First-principles data

When Ba2SiS4 (space group Pnma) is calculated with G0W0 with spin-orbit coupling, the calculated bandgap is 4.90 eV. When Bi4Te5S (space group R-3m) is calculated with HSE06+D3, the calculated bandgap is 0.48 eV. We ran r2SCAN+rVV10 on InAlO2 (space group R-3m) and found that its calculated bandgap is 0.00 eV. We ran HSE06 on Cd2Ti3O8 (space group C2/m) and found that its calculated bandgap is 4.12 eV. When CdGa2SiAs4 (space group I-42m) is calculated with HSE06+D3, the calculated bandgap is 1.42 eV. We ran HSE06 on Ag2In2TeS3 (space group C2) and found that its calculated bandgap is 1.30 eV. We ran HSE06 on Ca2Si2As3P (space group C2) and found that its calculated bandgap is 1.70 eV. When SnNbO4 (space group Cm) is calculated with G0W0 with spin-orbit coupling, the calculated bandgap is 2.38 eV. We ran HSE06 on CuGePS (space group R3m) and found that its calculated bandgap is 0.66 eV. When Ag2CdSiTeSe3 (space group Cm) is calculated with DD-RSH-CAM with spin-orbit coupling, the calculated bandgap is 1.50 eV. We ran G0W0 with spin-orbit coupling on Ag2MgGeTe4 (space group I-4) and found that its calculated bandgap is 1.04 eV. When BiCuP2S6 (space group P-1) is calculated with HSE06, the calculated bandgap is 1.86 eV. When Li3PS4 (space group Pmn21) is calculated with HSE06, the calculated bandgap is 3.93 eV. When Cd2GeSiP4 (space group I-4) is calculated with HSE06, the calculated bandgap is 2.05 eV. When Cu2MoO4 (space group I41/amd) is calculated with HSEsol, the calculated bandgap is 2.78 eV. We ran HSE06 on Cu16Zn7CrSn8Se24S8 (space group P1) and found that its calculated bandgap is 0.78 eV. When kesterite Ag2ZnGeSe4 is calculated with r2SCAN, the calculated bandgap is 0.68 eV. We ran HSE06 on TlLaTiO4 (space group P4/nmm) and found that its calculated bandgap is 3.57 eV. We ran HSE06 on MgHg4In2Te8 (space group I-4m2) and found that its calculated bandgap is 1.15 eV. We ran HSE06 on Mg3HgTe4 (space group I-42m) and found that its calculated bandgap is 2.28 eV. When CuHg2GaSe4 (space group I-42m) is calculated with HSEsol, the calculated bandgap is 0.49 eV. When Ga4SnSb2Se (space group I-42m) is calculated with HSE06, the calculated bandgap is 0.56 eV. When Ti3O(PO4)3 (space group P21/m) is calculated with HSE06, the calculated bandgap is 1.79 eV. We ran PBE0 on NiIn7Si4F24 (space group P-42m) and found that its calculated bandgap is 2.64 eV.